crystal & symmetry & theory & EFG tensor eigenvalue V$_{zz}$ for Mg [×10²¹ V/m²] & EFG asymmetry parameter η at the Mg site & absolute value of eQV_zz/h at the magnesium nucleus [MHz] & highest-frequency Mg NQR line [MHz] & EFG tensor eigenvalue V$_{zz}$ for Rh [×10²¹ V/m²] & EFG asymmetry parameter η at the Rh site \\
\hline
MgRhPt2B & P4/mmm & r²SCAN & 0.18 & 0.00 & 0.853 & 0.256 & 1.41 & 0.00 \\